Simulation summary

Formula & Symmetry & Case & experimental value & Functional & Remark & Computed smallest valence-to-conduction band gap at the same k-point [eV] \\
\hline
Ba2ZrTiO6 & P4/mmm & -1.2% uniaxial strain along [110] & - & HSE06 & - & 3.349 \\
2H-SiC & - & starting from the wurtzite structure & SiC (3C, F-43m): smallest direct gap 5.8 eV (X5v-X1c critical point transition, assigned with band calculation, reflectivity) & r2SCAN & - & 4.486 \\
GeSi₄ & C2, #5 & - & - & HSE06@PBE & - & 1.813 \\
Y₂ScBN₄ & P2/m, #10 & - & - & r2SCAN0 & doubtful: the step to a band edge, which was taken from another method's bands, may not hold here & 2.367 \\